At the DFT-r2SCAN level, Co2 In1 Ti1 (P6_3/mmc, #194) shows an atomic volume of 14.7 A^3/atom.